Compound & System & Method & Remark & Result \\
\hline
an O vacancy with added N near the interface of orthorhombic HfO2(100) on amorphous SiO2 & 0.3 Å into the orthorhombic HfO2 from interface 1 & r2SCAN meta-GGA & one site in one model; includes a wider rearrangement of the stack; not checked against measurements & N binding energy at fixed charge state q = +2 (free-atom reference, positive = bound) 1.81 eV; N binding energy at fixed charge state q = +1 (free-atom reference, positive = bound) 4.09 eV \\
missing O atom with N added, near the boundary of amorphous HfO2 on amorphous In3GaZn2O8 & a-In3GaZn2O8 side of interface 2, d = 0.5 Å & HISS & one site in one model; the defect moves or rebonds away from this site; a lower structure may be missing; not checked against measurements & binding energy E_b referenced to an isolated N atom, positive for a bound state, for the Fermi level at the valence band maximum of amorphous In3GaZn2O8 7.61 eV; energy released on binding a free N atom, with the Fermi level at mid-gap of amorphous In3GaZn2O8 2.83 eV \\